formula	space group	case	functional	work function [eV]
AgLa2Si	-	(010) slab, about 9 Å thick (on the ordered crystal's own axes), with Cu for the outermost Ag	r2SCAN	2.73
(101) tetragonal CuRh5Fe4 surface	P4/mmm	5.8 Å film	PBEsol	4.36
Pt3Ni4	Immm	(010) surface, 5.4 Å film	PBEsol	5.20
GaAg2BaGe	-	(100) slab, about 9 Å thick (on the ordered crystal's own axes), with Au for the outermost Ag	PBEsol	3.61
(110) orthorhombic V3AsN surface	Cmcm	11.7 Å film	HSE06	3.85
IrW	-	(110) slab, about 8 Å thick, with Pt for the outermost Ir	LDA	4.93
(10-10) hexagonal AlAu2Hf surface	P63/mmc	7.6 Å film	r2SCAN	4.34
KCeSe4	P4/nbm	(100) surface, 9.4 Å film	PBEsol	3.82
(010) orthorhombic InCu2Au3 surface	Cmmm	19.4 Å film	WC	4.64
CoNi2	I41/amd	(001) surface, 5.2 Å film	BEEF-vdW	4.87
GaPt2Y	-	(10-10) slab, about 11 Å thick (on the ordered crystal's own axes), with Pd for the outermost Pt	HSE06	3.43
SnTaTi	-	(001) slab, about 7 Å thick, with Al for the outermost Sn	HISS	4.76
(100) tetragonal Ta3Ge2 surface	P4/mbm	13.6 Å film	r2SCAN	4.40
Cu4ScP2	-	(11-20) slab, about 8 Å thick (on the ordered crystal's own axes), with Au for the outermost Cu	r2SCAN	5.23
(100) orthorhombic InCuAg3 surface	Pnma	10.5 Å film	PBEsol	4.35
(100) tetragonal SnRhSr surface	P4/nmm	6.7 Å film	WC	2.92
Zn3Ti	-	(0001) slab, about 8 Å thick	HSE06	3.86
PdSc3O	-	(100) slab, about 9 Å thick (on the ordered crystal's own axes), with Bi for the outermost Sc	PBEsol	4.07
SnSc2N	-	(11-20) slab, about 10 Å thick (on the ordered crystal's own axes), with Al for the outermost Sc	r2SCAN	4.31
Sc5SbSe5	-	(100) slab, about 12 Å thick (on the ordered crystal's own axes), with Al for the outermost Sc	PBEsol	5.34
Hf3Pd5	P4/mmm	(110) surface, 4.8 Å film	r²SCAN+D3(BJ)-ATM	4.13
(100) tetragonal CoFeSrSi2 surface	I-4m2	9.9 Å film	PBEsol	3.80
(110) tetragonal CuAg3La4 surface	P4/mmm	13.1 Å film	HSE03	2.86
Sc6As2S	C2/m	(010) surface, 3.7 Å film	HSE06	2.85